First-principles data

According to EAM (force field), FeCo3Au3 [Cm] has a lowest ω_opt(Γ) (< 0 if imaginary) of 62.71 cm⁻¹.